With rev-vdW-DF2, we obtain for CH$_{3}$CH(CH$_{2}$)NH$_{2}$(a) → CH$_{2}$CH(CH$_{2}$)NH$_{2}$(a) + H(a) on the Al-terminated (100) face of NiAl (remark: this method missed its lab check) an activation energy (E$_{a}$) relative to the adsorbed reactant state of 1.40 eV.
Calculations on the decomposition of surface-bound RhF$_{6}$ to surface-bound RhF$_{5}$ and F on Rh(111) with 9.9 coadsorbed Si atoms per nm² (1.01 nm² surface supercell) with optB88-vdW//rev-vdW-DF2 (remark: the same calculation in rev-vdW-DF2 missed its lab check on clean surfaces' barriers; an adsorbed state may be short-lived; it may split as it lands; further bonds break past the saddle) yield an activation energy (E$_{a}$) relative to the adsorbed reactant state of 0.04 eV.
With r²SCAN on HSE06 geometries, we obtain for a W-on-Hf substitution neighboring H at an interstitial site (W$_\text{Hf}$–H$_\text{i}$) in baddeleyite-type HfO$_{2}$ (charge +1, spin 1, about C1 symmetry, nucleus: Hf with 7 O at 2.03 to 2.27 Å, 3.45 Å from the atom with the most spin) a site spin magnetisation (Voronoi-cell integration) of 0.004 electrons.
Calculations on an ordered monolayer of the alkyne C20H38 (R-C≡CH → RCC* + ½ H2, R = octadecyl) on adsorbate-free Ir(111) surface (5.24 molecules/nm², 1 per cell) with rev-vdW-DF2 (remark: not checked against measurements; a thicker slab probably binds a little more strongly) yield an energy of reaction per attached molecule starting from the unfunctionalised substrate and the gas (negative if downhill) of -2.85 eV and a monolayer formation energy per unit area from the uncoated surface and the gas (negative if favourable) of -14.9 eV/nm².
With DFT-r2SCAN, we obtain for diffusion of the pair of substitutional P and a vacancy on Si sites along the (011) twin boundary in C54 TiSi2 (axis convention a < b < c (shortest to longest)) (remark: not checked against measurements) an activation energy for migration along [100] of 0.99 eV, an activation energy for migration along [01-1] of 1.09 eV, a lowest activation energy for migration along the boundary minus that in the bulk of 0.38 eV and a migration barrier in the easiest direction minus the bulk's, plus the segregation energy of -0.06 eV.
With r²SCAN+rVV10//rev-vdW-DF2, we obtain for the reaction Ru(chd)(CO)3* → Ru(cyclo[CH2CHCHCHCHCH])(CO)3* + H* on Al-terminated RuAl(100) precovered with 16.1 H per nm² (1.61 nm² cell, chd: 1,3-cyclohexadiene) (remark: the same calculation in rev-vdW-DF2 missed its lab check on clean surfaces' barriers; any barrier to entering the layer is left out) a transition-state energy relative to the gas-phase reactant of -1.08 eV.
With DFT-r2SCAN, we obtain for a Cl-on-C substitution neighboring a Ga-on-Si substitution (Cl$_\text{C}$–Ga$_\text{Si}$) in 4H-SiC [No. 186] (4H polytype, charge -2, on the C site with 4 Si at 1.88 to 1.90 Å and the Si site with 4 C at 1.88 to 1.89 Å, atom: Si with 3 C at 1.85 to 1.86 Å and 3 Si at 2.48 to 2.49 Å, 2.6 Å from the defect) a ground-state Bader charge of Si of 1.90 e and a shift in the QTAIM atomic charge of Si from its value in the defect-free crystal of -0.86 e.
With r²SCAN+rVV10 on r²SCAN geometries, we obtain for Au interstitial in a-Al$_{2}$O$_{3}$ (charge state +1, averaged over cells) (remark: not checked against measurements; a learned potential made the glass; a lower path may be missing) an E$_{m}$ for migration 10 Å away from the lowest-energy site of 3.29 eV.
With DFT-r2SCAN, we obtain for a Ge-on-La substitution neighboring a Ge-on-La substitution (Ge$_\text{La}$–Ge$_\text{La}$) in hexagonal La$_{2}$O$_{3}$ [No. 164] (charge state -2, at the O site coordinated by 4 La at 2.37–2.45 Å) an O Bader charge (one atom, 4.6 Å from the defect center) of -1.37 e, an O Bader charge (one atom, 4.9 Å from the defect center) of -1.41 e, a La Bader charge (one atom, 4.9 Å from the defect center) of 2.08 e, an O Bader charge (one atom, 5.2 Å from the defect center) of -1.41 e, a La Bader charge (one atom, 5.9 Å from the defect center) of 2.09 e and an O Bader charge (one atom, 6.2 Å from the defect center) of -1.42 e.
With HSE06 on r²SCAN geometries, we obtain for an In atom (bonded to 6 O; 2.60 Å from the defect) at interstitial H (charge +1; as a hydroxyl; nearest metals In at 2.5 Å, In at 2.6 Å, In at 2.6 Å, In at 2.7 Å and Ga at 2.8 Å) in amorphous InGaZnO_x (In/Ga/Zn molar ratio 4/1/1) (remark: such values missed their lab check, which had only other elements; a learned potential made the glass) a ¹¹⁵In C_Q of -75 MHz.
Calculations on the etch step SF6(g) → F (on 1 W) + SF5 (on 1 O) (SF6 breaking its S-F bond) on clean m-WO$_{3}$(001) (surface unit cell of 1.08 nm²) with RPBE//r²SCAN+rVV10 (remark: not checked against measurements) yield a pre-reaction adsorption energy, negative for a bound state of 0.34 eV, a reaction energy relative to the separated reactants of 0.94 eV and a reaction energy of the same dissociation from separated reactants to the lowest-energy product found (bonding may differ from the equation) of 1.07 eV.
Calculations on an O vacancy with added 2 H near the interface of monoclinic HfO2(001) on amorphous SiO2 (5.9 Å into the monoclinic HfO2 from interface 1) with HISS (remark: one site in one model; an unsure charge correction; its depth differs with its charge; the same calculation in HSE06 missed its lab check) yield an E(-2/-4) − E$_{v}$, m-HfO$_{2}$ of 6.35 eV.
With HSE06 on r²SCAN geometries, we obtain for an O atom (bonded to 1 In and 2 Ga; 3.31 Å from the defect) at an O vacancy with one H 3.2 Å away (charge -1; as H on metal; the missing O was bonded to 3 Ga; the metals nearest to the vacant site are Ga at 1.6 Å, In at 1.8 Å, Ga at 2.1 Å, Ga at 3.1 Å and Ga at 3.4 Å) in indium gallium oxide (amorphous, 1 In per 5 Ga) (remark: such values missed their lab check; a learned potential made the glass; metals trap two of the electrons, and in HSE06 such forms are almost never as stable as charge +1) a NQCC C_Q for ¹⁷O of 5.11 MHz.
Calculations on Pt(OH)(CH3COCHCOCH3) + e⁻ → Pt(OH)⁺ + CH3COCHCOCH3 + 2 e⁻, gas phase (acac: acetylacetonato) with ωB97M-V//ωB97X-D3(BJ) (remark: not checked against measurements) yield a 0 K thermochemical limit for the reaction of 12.49 eV.
Calculations on an atomic C adsorbate on the (110)-oriented surface of cubic W [No. 229] ((5 4 -1) vicinal without reconstruction, 11.6 Å wide terraces separated by steps running along [1-11], step-bound C with bonds to 1 edge W and 2 terrace W, C–C spacing 8.2 Å along the step) with RPBE on rescaled PBEsol geometries (remark: not checked against measurements) yield a relative energy ΔE with respect to the most favorable terrace site of 0.27 eV.
With DFT-r2SCAN, we obtain for an Al-on-Zr substitution neighboring a Ta-on-Hf substitution (Al$_\text{Zr}$–Ta$_\text{Hf}$) in ordered Hf$_{0.5}$Zr$_{0.5}$O$_{2}$ [No. 7] (polar orthorhombic phase, Hf and Zr in alternate (001) planes, charge -2, atom: Al with 6 O at 1.90 to 2.03 Å, part of the defect) a ground-state Bader charge of Al of 2.52 e.
Calculations on an In atom (bonded to 6 O at 2.08 to 2.49 Å) in indium gallium oxide (amorphous, 1 In per 1 Ga) (defect-free, melt-quenched sample 6) with r²SCAN with semicore states (remark: such values missed their lab check, which had only other elements; a learned potential made the glass) yield a ¹¹⁵In C_Q of -235 MHz.
With DFT-PBEsol, we obtain for diffusion of titanium along the Σ3 (112)[1-10] symmetrical tilt grain boundary in face-centered cubic aluminum (remark: the same calculation in r2SCAN missed its lab check) an E$_{segr}$ vs the solute in its ground-state site in bulk Al (<0 = bound) of -0.09 eV.
With PBE0-D3(BJ)/SMD//B3LYP-D4, we obtain for the aqueous cleavage of the Y-O bond of Y(OH)F(H2O)-OY(OH)2(H2O) (a cluster model of Y2O3) by HF with H3O⁺ (3 further explicit waters, etchant at 1 mol/L, its parts already together, a path on which the metal first binds the new group) (remark: this method missed its lab check; the change with temperature is unreliable; the metal has fewer neighbors than in many solids, so may react far more easily than its film; the metal may hold too few waters; ωB97M-V's barriers on metals are below measured ones; forms with a further bridge, which can be much lower, were left out) a log10 k (Eyring, per bond, k in s⁻¹, 80 °C, 1 M preassociated etchant) of 7.5.
Calculations on a Ga atom (neighbours O at 1.86, 1.95, 1.97 and 2.09 Å; H at 1.65 Å; nearest metal Ga at 2.95 Å; 1.65 Å from the defect) at an O vacancy holding one H (charge +1; as H on metal; the missing O was bonded to 3 Ga; nearest metals Ga at 1.9 Å, Ga at 2.1 Å, Ga at 2.1 Å, Ga at 3.0 Å and Ga at 3.2 Å) in am-Ga$_{2}$O$_{3}$ with HSE06 on r²SCAN geometries (remark: such values missed their lab check; a learned potential made the glass) yield a quadrupole interaction constant C_Q of the ⁷¹Ga nucleus of -15.7 MHz and a quadrupolar asymmetry of 0.31.
With r²SCAN+rVV10, we obtain for WF$_{6}$ on clean B3 (zinc-blende) ZnS(110) (molecular adsorbate, areal density 0.82 nm⁻²) (remark: this method missed its lab check) an adsorbate binding energy E$_{b}$ (more negative = stronger binding) of -0.46 eV.
Calculations on a Cl atom (bonded to Al) of intact adsorbed AlMe2Cl on amorphous SiO2 with 4.1 F per nm² (coverage 0.69 per nm²) with r²SCAN ΔSCF on r²SCAN+rVV10 geometries (remark: not checked against measurements; one small patch, and a learned potential made the glass; the surface is metastable, as it has a lower form; at best metastable, as a reacted form is lower) yield a Cl 2p3/2 core-level shift vs. gas-phase dimethylaluminum chloride (Cl bonded to Al) of -0.90 eV, an initial-state part of the Cl 2p3/2 shift (relative to Cl bonded to Al in gaseous AlMe2Cl) of -0.10 eV and a final-state (screening) part of the Cl 2p3/2 shift (relative to Cl bonded to Al in gaseous AlMe2Cl) of -0.80 eV.
With DFT-PBEsol, we obtain for an isolated Zn atom on bare Ge(100) with tilted surface dimers in p(2×2) order (non-reacted adsorption configuration) (remark: the same calculation in r2SCAN+rVV10 missed its lab check) an E$_{bind}$ vs. free atom (> 0 if bound) of 1.07 eV.
Calculations on the N_O substitutional defect near the Al$_{2}$O$_{3}$/Al$_{0.25}$Ga$_{0.75}$N(0001) interface (Ga-face (0001) Al$_{0.25}$Ga$_{0.75}$N/a-Al$_{2}$O$_{3}$ interface 1, site 2.8 Å into the Al$_{2}$O$_{3}$, bonded to 4 Al) with DFT-HSE06 (remark: one site in one model; a metastable level; includes a wider rearrangement of the stack; its depth differs with its charge; this method missed its lab check) yield a (+1/0) charge transition level above the VBM of Al$_{0.25}$Ga$_{0.75}$N of 2.28 eV, a distance below the Al$_{0.25}$Ga$_{0.75}$N CBM of the Fermi level at which charge states +1 and 0 have equal formation energy of 1.43 eV, a (+1/0) charge transition level above the VBM of amorphous Al$_{2}$O$_{3}$ of 2.73 eV and a CTL (+1/0) depth below the a-Al$_{2}$O$_{3}$ CBM of 2.71 eV.